## Cd3Te2Se (space group Cc), (010) surface, ending in Cd2TeSe over Cd2TeSe, from the bulk band edges
r2SCAN+rVV10 results
ionization energy: 5.7 eV

## NaBr·2H₂O (space group P2₁/c, No. 14), (001) facet, top layer H, then H, O, H (out of BrHO), H, BrO (out of BrHO) and Na, from the bulk band edges
r2SCAN+rVV10 results
ionization energy: 7.1 eV